Simulation summary

Interstitial Mn in 2H-MoTe2 in P63/mmc was studied in r²SCAN+rVV10, where its Bader charge of the Mn atom (defect charge +1) equals 0.88 e and its Bader charge of the Mn atom (defect charge 0) equals 0.43 e.